Simulation summary

With rev-vdW-DF2//r2SCAN+rVV10, we obtain for the etch step (*O)2(*SiF)SiF + HF(g) → (*O)2SiF2 + *SiHF (HF breaking the Si-Si dimer bond; O inserted in two of its back bonds) on F/Si(100)-(2×1) with F-Si-Si-F dimers (A_cell = 1.18 nm²) (remark: not checked against measurements) an E_ads of the reactant (negative if bound) of -0.26 eV and a ΔE_rxn from isolated reactants to product of -1.88 eV.